First-principles data

CdAs2 [I4122] (-4.5% biaxial strain in the (110) plane) was studied in PET-OMat-S (machine-learned potential), where its energy difference ΔE with respect to the unstrained lattice equals 28.51 meV/atom and its mean in-plane normal stress in the tension-positive convention equals -4.061 GPa.
Within r2SCAN, InBiO2 [P6_3/mmc, hexagonal] (ε_biax = -2.4% in the (11-20) plane) (remark: doubtful) is found to have an energy difference ΔE with respect to the unstrained lattice of 11.96 meV/atom.
Within PBEsol, Bi2GeO5 [Cmc21] (+3% biaxial strain in the (001) plane, other dimensions held) is found to have an energy difference ΔE with respect to the unstrained lattice of 14.56 meV/atom and a mean in-plane normal stress in the tension-positive convention of 4.869 GPa.
Within r2SCAN+D3(BJ)-ATM, RbSrCO3F [P-6m2, hexagonal] (ε_biax = -1% in the (10-10) plane) is found to have an energy difference ΔE with respect to the unstrained lattice of 1.121 meV/atom and a mean in-plane normal stress in the tension-positive convention of -1.118 GPa.
3R-MoSe2 [R3m, rhombohedral] (under uniaxial strain of -1.6% in the [0001] direction) was studied in r2SCAN+D3(BJ), where its energy difference ΔE with respect to the unstrained lattice equals 0.997 meV/atom and its uniaxial normal stress (compression negative) equals -0.839 GPa.
FrBe2BO3F2 [R32] (-1% biaxial strain in the (0001) plane) was studied in PBEsol, where its energy difference ΔE with respect to the unstrained lattice equals 1.923 meV/atom and its mean in-plane normal stress in the tension-positive convention equals -2.229 GPa.
Mg2Cd3Se5 [R-3m] (+3.6% shear strain between [1-100] and [11-20]) was studied in r2SCAN, where its energy difference ΔE with respect to the unstrained lattice equals 3.414 meV/atom and its σ_shear equals 1.378 GPa.
SrInClBr2 [P2_1/m, monoclinic] (ε_biax = -2.4% in the (001) plane) was studied in r2SCAN, where its energy difference ΔE with respect to the unstrained lattice equals 3.425 meV/atom and its mean in-plane normal stress in the tension-positive convention equals -0.684 GPa.
Zr2TiAu [P4/mmm] (+1.6% biaxial strain in the (100) plane, other dimensions held) was studied in PET-OMat-S (machine-learned potential), where its energy difference ΔE with respect to the unstrained lattice equals 7.718 meV/atom and its mean in-plane normal stress in the tension-positive convention equals 3.727 GPa.
Within MACE-MPA-0 (machine-learned potential), Ga2Al2As3Sb [Cmm2, orthorhombic] (under uniaxial strain of +3% in the [010] direction) is found to have an energy difference ΔE with respect to the unstrained lattice of 5.177 meV/atom and a uniaxial normal stress (compression negative) of 2.209 GPa.
orthorhombic MgSiN2 [Pna2_1, orthorhombic] (ε_biax = +1.6% in the (001) plane) was studied in r2SCAN, where its energy difference ΔE with respect to the unstrained lattice equals 6.886 meV/atom and its mean in-plane normal stress in the tension-positive convention equals 6.332 GPa.
alpha-GeTe [R3m, rhombohedral] (ε_biax = +1% in the (0001) plane) was studied in PET-MAD-S 1.6 (machine-learned potential), where its energy difference ΔE with respect to the unstrained lattice equals 1.302 meV/atom and its mean in-plane normal stress in the tension-positive convention equals 0.744 GPa.